Simulation summary

crystal	space group	theory	result
Sr3Mg3Zn8	Immm	r2SCAN	plasma energy 3.84 eV; Fermi velocity vF (rms) 5.25 ×10⁵ m/s; ρ0 × λ 19.4 ×10⁻¹⁶ Ω m²; minimum plasma frequency 3.43 eV; ħω_p (max) 4.42 eV; resistivity–mean free path product along the best axis 14.9 ×10⁻¹⁶ Ω m²
KSnH₃	P2₁/m, #11	r2SCAN	density of states effective mass of holes 1.2 mₑ; effective DOS Nv (T = 300 K) 3.4e+19 per cm³; energy separation ΔE to the next valence band 0.98 eV
Mg₃Ag₂Zn₉	Immm, #71	r2SCAN	unscreened Drude plasma frequency ħω_p 6.46 eV; lowest bare plasma energy over all polarisations 6.07 eV; energy of the lowest plasmon mode 11.33 eV; −ε′/ε″ (633 nm) 1.1; fraction of incident sunlight absorbed by an opaque specimen 20 %; daylight transmittance of a 10 nm film 18 %
ScFe₃Co₈Ga₄	R3̄m, #166	r2SCAN	plasma energy 4.01 eV; Fermi velocity vF (rms) 4.17 ×10⁵ m/s; ρ0 × λ 14.7 ×10⁻¹⁶ Ω m²; minimum plasma frequency 3.37 eV; ħω_p (max) 4.29 eV; resistivity–mean free path product along the best axis 13.3 ×10⁻¹⁶ Ω m²
CsEu(SeO₄)₂	R3̄, #148	r2SCAN	average QTAIM atomic volume of Cs 37.8 Å3; average QTAIM atomic volume of Eu 15.7 Å3; average QTAIM atomic volume of Se 8.5 Å3; average QTAIM atomic volume of O 18.5 Å3
C₁₈H₁₇IO₃	P2₁, #4	r2SCAN+rVV10	principal component of the electric field gradient at the iodine site 104 ×10²¹ V/m²; I quadrupolar asymmetry parameter ηQ 0.04; I quadrupolar coupling magnitude 1730 MHz; highest nuclear quadrupole resonance frequency of iodine 519 MHz
Rb₄Fe₃F₁₂	C2/m, #12	r2SCAN+U	NN Fe–F separation 1.88 Å; NN Rb–F separation 2.75 Å
LiNpMo₂O₈	C2, #5	r2SCAN+U	depth of the opposite-spin VBM below the overall VBM 2.73 eV; onset of opposite-spin states above the bottom of the conduction band 0.24 eV
CsAsIF₃	C2/m, #12	r2SCAN	distance to the convex hull 0.0 meV per atom; atomisation energy per atom 3.40 eV/atom; theoretical density 4.06 g/cm³; DFT+SOC formation energy -2.151 eV/atom
SrMg₃Ga₂	Immm, #71	r2SCAN	avg. Bader charge (Sr) 1.27 e; avg. Bader charge (Mg) 1.29 e; avg. Bader charge (Ga) -2.57 e
SrAl8	I4/mmm	r2SCAN	volume per atom 19.1 Å³ per atom
LaPd₄Pt₂	I4/mmm, #139	r2SCAN	imaginary dielectric function ε2 (interband only) at 0.5 eV 69; imaginary dielectric function ε2 (interband only) at 0.75 eV 38; imaginary dielectric function ε2 (interband only) at 1 eV 24; imaginary dielectric function ε2 (interband only) at 1.25 eV 24; imaginary dielectric function ε2 (interband only) at 1.5 eV 22; imaginary dielectric function ε2 (interband only) at 2 eV 18